{"compound": "MoF4 (molybdenum fluoride)", "space_group": "P1, triclinic", "method": "r2SCAN+U+rVV10", "energy above hull (E_hull) [meV/atom]": 22, "calculated density [g cm⁻³]": 4.63}
{"compound": "Zr6CN5", "space_group": "C2/m, monoclinic", "method": "DFT-r2SCAN", "incompressibility [GPa]": 255}
{"compound": "Ca3Zr3WN8 (calcium zirconium tungsten nitride)", "space_group": "R-3m, rhombohedral", "method": "DFT-r2SCAN", "volume [Å³ per atom]": 13.6}
{"compound": "Sr2Ag2USe5 (strontium silver uranium selenide)", "space_group": "C2/m, monoclinic", "method": "r2SCAN+rVV10", "occupation n_4d per Ag atom": 9.8, "Ag 4d-band center vs. VBM (occupied states) [eV]": -4.07, "occupation n_6d per U atom": 2.4, "occupation n_5f per U atom": 3.0, "U 5f-band center vs. VBM (occupied states) [eV]": -0.84, "occupation n_4p per Se atom": 4.9}
{"compound": "La3Ni2Cu4", "space_group": "C2/m", "method": "DFT-r2SCAN", "formation energy [eV/atom]": -0.21}
{"compound": "intermetallic Mg4AgGa2", "space_group": "Cmmm, orthorhombic", "method": "DFT-r2SCAN", "zz component of the Ag electric-field-gradient tensor in its principal axis system [×10²¹ V/m²]": 0.98, "silver electric field gradient (EFG) asymmetry parameter": 0.61, "zz component of the Ga electric-field-gradient tensor in its principal axis system [×10²¹ V/m²]": 2.37, "gallium electric field gradient (EFG) asymmetry parameter": 0.36, "magnitude of the Ga quadrupole coupling constant [MHz]": 9.78, "position of the highest-frequency peak in the gallium NQR spectrum [MHz]": 5.00}
{"compound": "BaCrV2O8", "space_group": "P-3m1", "method": "r2SCAN+U", "mean atoms-in-molecules (AIM) charge on Ba [e]": 1.69, "mean atoms-in-molecules (AIM) charge on Cr [e]": 2.19, "mean atoms-in-molecules (AIM) charge on V [e]": 2.28, "mean atoms-in-molecules (AIM) charge on O [e]": -1.06}
{"compound": "Ba5VN5", "space_group": "C2/m", "method": "r2SCAN+rVV10", "stiffness matrix element C46 [GPa]": 0.1}
{"compound": "Ta9NbO25 (tantalum niobium oxide)", "space_group": "I-4, tetragonal", "method": "DFT-HSE06", "calculated bandgap energy [eV]": 4.39}
{"compound": "CaNi4Si2", "space_group": "P42/mnm", "method": "DFT-r2SCAN", "zz component of the Ca electric-field-gradient tensor in its principal axis system [×10²¹ V/m²]": -1.07, "calcium electric field gradient (EFG) asymmetry parameter": 0.01, "magnitude of the Ca quadrupole coupling constant [MHz]": 1.05, "position of the highest-frequency peak in the calcium NQR spectrum [MHz]": 0.225, "zz component of the Ni electric-field-gradient tensor in its principal axis system [×10²¹ V/m²]": -1.37, "nickel electric field gradient (EFG) asymmetry parameter": 0.93}
{"compound": "CsTmS2 (cesium thulium sulfide)", "space_group": "P63/mmc, hexagonal", "method": "r2SCAN+rVV10", "stiffness matrix element C11 [GPa]": 89.9, "stiffness matrix element C12 [GPa]": 29.7, "stiffness matrix element C13 [GPa]": 27.6, "stiffness matrix element C33 [GPa]": 101, "stiffness matrix element C44 [GPa]": 28.2}
{"compound": "Hf3Ru3SiP2", "space_group": "P-62m, hexagonal", "method": "DFT-r2SCAN", "ρλ figure of merit along the worst transport axis [×10⁻¹⁶ Ω m²]": 29.1}
{"compound": "LaRhSi (lanthanum rhodium silicide)", "space_group": "Pnma, orthorhombic", "method": "DFT-r2SCAN", "mean La Bader volume [Å3]": 20.4, "mean Rh Bader volume [Å3]": 20.7, "mean Si Bader volume [Å3]": 17.4}
{"compound": "Rh4Ga3Ge (rhodium gallium germanide)", "space_group": "P4/mmm, tetragonal", "method": "DFT-r2SCAN", "interband imaginary permittivity ε″ at 3 eV": 13, "interband imaginary permittivity ε″ at 5 eV": 5.5}
{"compound": "intermetallic Sc5HfAg4", "space_group": "P4/mmm, tetragonal", "method": "DFT-r2SCAN", "Drude plasma energy ħΩ_p [eV]": 3.62, "rms Fermi velocity ⟨v_F²⟩^(1/2) [×10⁵ m/s]": 3.60, "ρ0 × λ [×10⁻¹⁶ Ω m²]": 14.6, "minimum plasma frequency [eV]": 2.19, "maximum plasma frequency [eV]": 4.16, "ρ × λ (best axis) [×10⁻¹⁶ Ω m²]": 11.5}
{"compound": "Ba2LaMnSe5 (barium lanthanum manganese selenide)", "space_group": "Cmc21, orthorhombic", "method": "r2SCAN+rVV10", "c-axis hole effective mass [m_e]": 3.2, "hole effective mass along [100] [m_e]": 4.2, "mh* along b [m_e]": 7.2}
{"compound": "SrGa2(P2O7)2", "space_group": "P-1, triclinic", "method": "DFT-r2SCAN", "mean atoms-in-molecules (AIM) charge on Sr [e]": 1.72, "mean atoms-in-molecules (AIM) charge on Ga [e]": 2.14, "mean atoms-in-molecules (AIM) charge on P [e]": 3.89, "mean atoms-in-molecules (AIM) charge on O [e]": -1.54}
{"compound": "Eu(OH)3", "space_group": "P63/m", "method": "r2SCAN shifted to the HSE06 gap", "long-wavelength refractive index": 1.77, "electronic contribution to the dielectric constant": 3.15, "index of refraction at 589 nm": 1.82, "long-wavelength birefringence": 0.087, "birefringence at a wavelength of 589 nm": 0.122, "Abbe number (νd)": 19, "experiment": "refractive index 1.735 (at 589 nm)"}
{"compound": "Ti5MnFe4", "space_group": "P4/mmm", "method": "DFT-r2SCAN", "DOS at EF [per eV per atom]": 0.32}
{"compound": "C8H7BrN4", "space_group": "Pca21, orthorhombic", "method": "DFT-HSE06", "calculated Eg (direct) [eV]": 4.45, "calculated fundamental gap including spin–orbit effects [eV]": 4.45}
{"compound": "LiCrVO4 (lithium chromium vanadium oxide)", "space_group": "Imma, orthorhombic", "method": "r2SCAN+U", "effective mass of electrons along the crystallographic a axis [m_e]": 3.0, "electron m* (∥ c) [m_e]": 3.9, "electron effective mass along [010] [m_e]": 7.5}
{"compound": "intermetallic CaLa2In2", "space_group": "P4/mbm, tetragonal", "method": "DFT-r2SCAN", "net magnetic moment μ [μB/atom]": 0.21}
{"compound": "SrMg4Pd2", "space_group": "P42/mnm", "method": "DFT-r2SCAN", "volume [Å³ per atom]": 21.9}
{"compound": "BiFe6O2(PO4)6", "space_group": "Pm", "method": "r2SCAN+U", "formation energy [eV/atom]": -2.08}
{"compound": "1T-PdTe2", "method": "r2SCAN+rVV10", "mean atoms-in-molecules (AIM) charge on Pd [e]": -0.17, "mean atoms-in-molecules (AIM) charge on Te [e]": 0.08}
{"compound": "Ca2BiNiO6 (calcium bismuth nickel oxide)", "space_group": "P21/m, monoclinic", "method": "r2SCAN+U", "zz component of the Ni electric-field-gradient tensor in its principal axis system [×10²¹ V/m²]": 4.00, "nickel electric field gradient (EFG) asymmetry parameter": 0.08, "magnitude of the Ni quadrupole coupling constant [MHz]": 15.7, "position of the highest-frequency peak in the nickel NQR spectrum [MHz]": 7.84, "zz component of the Bi electric-field-gradient tensor in its principal axis system [×10²¹ V/m²]": -21.6, "bismuth electric field gradient (EFG) asymmetry parameter": 0.61}
{"compound": "intermetallic BaYbZn2Sn2", "space_group": "P-3m1, trigonal", "method": "DFT-r2SCAN", "interband imaginary permittivity ε″ at 3 eV": 12, "interband imaginary permittivity ε″ at 5 eV": 6.2}
{"compound": "intermetallic La2Pd2Sn", "space_group": "P4/mbm, tetragonal", "method": "DFT-r2SCAN", "distance between nearest palladium atoms [angstrom]": 2.82, "La–Pd nearest-neighbor distance [angstrom]": 2.94, "Pd–Sn nearest-neighbor distance [angstrom]": 3.12}
{"compound": "Sc3ZnC4 (scandium zinc carbide)", "space_group": "Immm, orthorhombic", "method": "DFT-r2SCAN", "abs. cross section per particle volume (small sphere in water, 400–700 nm) [μm²/μm³]": 19, "abs. cross section per particle volume (small sphere in water, 700–1350 nm) [μm²/μm³]": 8.2}
{"compound": "ScFe4Ge2 (scandium iron germanide)", "space_group": "P42/mnm, tetragonal", "method": "DFT-r2SCAN", "remark": "elastically unstable", "calculated density [g cm⁻³]": 6.91}
{"compound": "NiSeO2", "space_group": "C2, monoclinic", "method": "r2SCAN+U+rVV10 shifted to the HSE06 gap", "refractive index at 589 nm at 13° to the c axis": 2.45, "n(589 nm) at 10° from the a axis": 2.84, "refractive index along the b axis at 589 nm": 2.89}
{"compound": "C12H20MgN2", "space_group": "P-1, triclinic", "method": "r2SCAN+rVV10", "electron effective mass [m_e]": 7.80}